Hf3Mn2Zn (P4/mmm) by DFT (r2SCAN) → unscreened plasma energy of free electrons 4.12 eV, least unscreened plasma energy over polarisations 2.33 eV, lowest plasmon 16.17 eV, sunlight absorbed by an opaque piece 45 %, daylight through a 10 nm film 33 %, width of hyperbolic range 0.00 eV
Pt2Mg4LaCa (Amm2, No. 38) by DFT (r2SCAN) → unscreened plasma energy of free electrons 3.24 eV, least unscreened plasma energy over polarisations 2.29 eV, lowest plasmon 10.86 eV, plasmonic quality −ε1/ε2 at 633 nm 0.46, sunlight absorbed by an opaque piece 37 %, daylight through a 10 nm film 33 %
Sn4In3Ca2 (C2/m, No. 12) by DFT (r2SCAN) → unscreened plasma energy of free electrons 5.64 eV, least unscreened plasma energy over polarisations 4.99 eV, lowest plasmon 12.19 eV, plasmonic quality −ε1/ε2 at 633 nm 0.83, sunlight absorbed by an opaque piece 25 %, daylight through a 10 nm film 15 %
SnFeMn2N (P4/mmm, No. 123) by DFT (r2SCAN) → unscreened plasma energy of free electrons 3.70 eV, lowest plasmon 15.17 eV, sunlight absorbed by an opaque piece 45 %, daylight through a 10 nm film 27 %, mean interband ε2 from 800 to 2500 nm 30
Zn3Au2La2 (C2/m, No. 12) by DFT (r2SCAN) → unscreened plasma energy of free electrons 3.82 eV, least unscreened plasma energy over polarisations 3.39 eV, lowest plasmon 11.97 eV, plasmonic quality −ε1/ε2 at 633 nm 0.68, sunlight absorbed by an opaque piece 35 %, daylight through a 10 nm film 32 %
TaRuRhCu (F-43m) by DFT (r2SCAN) → unscreened plasma energy of free electrons 4.62 eV, lowest plasmon 10.87 eV, sunlight absorbed by an opaque piece 42 %, daylight through a 10 nm film 19 %, mean interband ε2 from 800 to 2500 nm 36
YSc3S4 (Cmmm) by DFT (r2SCAN) → unscreened plasma energy of free electrons 6.23 eV, least unscreened plasma energy over polarisations 6.17 eV, lowest plasmon 2.85 eV, width of clear window above plasmon 0.00 eV, plasmonic quality −ε1/ε2 at 633 nm 3.1, sunlight absorbed by an opaque piece 26 %
Ir3GaAl2 (P4/mmm) by DFT (r2SCAN) → unscreened plasma energy of free electrons 4.37 eV, sunlight absorbed by an opaque piece 49 %, daylight through a 10 nm film 32 %, mean interband ε2 from 800 to 2500 nm 25
Zn3Ag7 (C2/m, No. 12) by DFT (r2SCAN) → unscreened plasma energy of free electrons 8.28 eV, least unscreened plasma energy over polarisations 7.84 eV, plasmonic quality −ε1/ε2 at 633 nm 4.3, sunlight absorbed by an opaque piece 14 %, daylight through a 10 nm film 46 %, width of hyperbolic range 0.00 eV
AgSb2 (P-3m1, No. 164) by r²SCAN+rVV10 → unscreened plasma energy of free electrons 7.30 eV, least unscreened plasma energy over polarisations 6.91 eV, lowest plasmon 6.43 eV, plasmonic quality −ε1/ε2 at 633 nm 0.45, sunlight absorbed by an opaque piece 26 %, daylight through a 10 nm film 9 %
NbLaN2 (Pnma, No. 62) by DFT (r2SCAN) → unscreened plasma energy of free electrons 3.05 eV, least unscreened plasma energy over polarisations 2.39 eV, lowest plasmon 2.65 eV, width of clear window above plasmon 0.00 eV, sunlight absorbed by an opaque piece 52 %, daylight through a 10 nm film 45 %
BeNiLa2I (P-6m2, No. 187) by r²SCAN+rVV10 → unscreened plasma energy of free electrons 2.47 eV, least unscreened plasma energy over polarisations 0.48 eV, lowest plasmon 7.73 eV, sunlight absorbed by an opaque piece 48 %, daylight through a 10 nm film 36 %, width of hyperbolic range 0.01 eV
RhScP (P-62m, No. 189) by DFT (r2SCAN) → unscreened plasma energy of free electrons 2.93 eV, least unscreened plasma energy over polarisations 2.22 eV, lowest plasmon 18.88 eV, sunlight absorbed by an opaque piece 53 %, daylight through a 10 nm film 30 %, width of hyperbolic range 0.00 eV
WV4Zr (F-43m, No. 216) by DFT (r2SCAN) → unscreened plasma energy of free electrons 3.02 eV, lowest plasmon 11.21 eV, sunlight absorbed by an opaque piece 37 %, daylight through a 10 nm film 11 %, mean interband ε2 from 800 to 2500 nm 46
AlPdCu2Se4 (I-42m, No. 121) by DFT (r2SCAN) → unscreened plasma energy of free electrons 2.98 eV, least unscreened plasma energy over polarisations 2.78 eV, lowest plasmon 2.20 eV, width of clear window above plasmon 0.05 eV, plasmonic quality −ε1/ε2 at 633 nm 1.4, sunlight absorbed by an opaque piece 49 %
Ag5Pt2La4 (P2/m, No. 10) by DFT (r2SCAN) → unscreened plasma energy of free electrons 3.10 eV, least unscreened plasma energy over polarisations 2.76 eV, lowest plasmon 10.65 eV, plasmonic quality −ε1/ε2 at 633 nm 0.46, sunlight absorbed by an opaque piece 42 %, daylight through a 10 nm film 40 %
BiSn3Pd4Sr2 (P-4m2, No. 115) by DFT (r2SCAN) → unscreened plasma energy of free electrons 4.55 eV, least unscreened plasma energy over polarisations 2.85 eV, lowest plasmon 11.51 eV, plasmonic quality −ε1/ε2 at 633 nm 1.1, sunlight absorbed by an opaque piece 34 %, daylight through a 10 nm film 48 %
ordered Zr0.5Ti0.5Ga (P4/mmm, No. 123) by DFT (r2SCAN) → unscreened plasma energy of free electrons 4.18 eV, lowest plasmon 15.91 eV, sunlight absorbed by an opaque piece 45 %, daylight through a 10 nm film 28 %, mean interband ε2 from 800 to 2500 nm 33
Ni4GeB (C2/c, No. 15) by DFT (r2SCAN) → unscreened plasma energy of free electrons 4.36 eV, least unscreened plasma energy over polarisations 4.04 eV, lowest plasmon 20.63 eV, plasmonic quality −ε1/ε2 at 633 nm 0.43, sunlight absorbed by an opaque piece 39 %, daylight through a 10 nm film 31 %
Ni12YB6 (R-3m, No. 166) by DFT (r2SCAN) → unscreened plasma energy of free electrons 3.34 eV, least unscreened plasma energy over polarisations 3.23 eV, lowest plasmon 13.59 eV, plasmonic quality −ε1/ε2 at 633 nm 0.32, sunlight absorbed by an opaque piece 40 %, daylight through a 10 nm film 30 %
Zn5Au4Ag2 (C2/m, No. 12) by DFT (r2SCAN) → unscreened plasma energy of free electrons 6.70 eV, least unscreened plasma energy over polarisations 6.46 eV, plasmonic quality −ε1/ε2 at 633 nm 2.0, sunlight absorbed by an opaque piece 17 %, daylight through a 10 nm film 28 %, width of hyperbolic range 0.00 eV
ZnCu5P (P4/mmm, No. 123) by DFT (r2SCAN) → unscreened plasma energy of free electrons 6.66 eV, least unscreened plasma energy over polarisations 6.59 eV, lowest plasmon 15.34 eV, plasmonic quality −ε1/ε2 at 633 nm 0.94, sunlight absorbed by an opaque piece 32 %, daylight through a 10 nm film 40 %
Al6Zn2Ca (P4/mmm, No. 123) by DFT (r2SCAN) → unscreened plasma energy of free electrons 7.02 eV, least unscreened plasma energy over polarisations 4.40 eV, lowest plasmon 14.20 eV, plasmonic quality −ε1/ε2 at 633 nm 0.66, sunlight absorbed by an opaque piece 23 %, daylight through a 10 nm film 10 %
ordered Sr0.8Ca0.2Au (P4/mmm, No. 123) by DFT (r2SCAN) → unscreened plasma energy of free electrons 5.66 eV, least unscreened plasma energy over polarisations 5.60 eV, lowest plasmon 10.19 eV, plasmonic quality −ε1/ε2 at 633 nm 0.93, sunlight absorbed by an opaque piece 36 %, daylight through a 10 nm film 66 %